We ran HISS on Fe on Ga's site with added H near the interface of amorphous SiO2 on amorphous InGaZnO4 (model 2) (4.1 Å into the amorphous InGaZnO4 from interface 1) (remark: one site in one model; not checked against measurements) and found that its E_bind of H (isolated-atom reference, positive = stable against loss of the atom), same charge +1 with and without the atom is 5.36 eV, its binding energy of H relative to a free H atom (positive if bound), Fermi level at midgap of amorphous InGaZnO4 is 4.28 eV and its hydrogen binding energy (positive when bound, relative to the free atom) for EF at the bottom of the conduction band of amorphous InGaZnO4 is 2.50 eV.
We ran r2SCAN on Fe_Ga + H near the interface of amorphous Al2O3 on amorphous InGaZnO4 (2.3 Å into the a-InGaZnO4 from interface 1) (remark: one site in one model; not checked against measurements) and found that its E_bind of H (isolated-atom reference, positive = stable against loss of the atom), same charge +2 with and without the atom is 4.81 eV, its E_bind of H (isolated-atom reference, positive = stable against loss of the atom), same charge +1 with and without the atom is 4.21 eV, its E_bind of H (isolated-atom reference, positive = stable against loss of the atom), same charge 0 with and without the atom is 2.32 eV, its energy released on binding a free H atom, with the Fermi level at the valence-band maximum of amorphous InGaZnO4 is 4.81 eV, its binding energy of H relative to a free H atom (positive if bound), Fermi level at midgap of amorphous InGaZnO4 is 4.21 eV and its hydrogen binding energy (positive when bound, relative to the free atom) for EF at the bottom of the conduction band of amorphous InGaZnO4 is 3.68 eV.